We ran r²SCAN+rVV10 on the (001) surface of SrWO4 (P21/c) and found that its valence band maximum below the vacuum level is 6.45 eV.